Calculations on NaOsO3 (space group Pnma) (at 300 K) with r²SCAN yield a lattice contribution to the thermal conductivity along a within one grain of size 100 nm of 7.0 W/m-K, an intragrain lattice thermal conductivity along b for a grain size of 100 nm of 6.8 W/m-K and a κ_L ∥ c (within one 100 nm grain) of 6.9 W/m-K.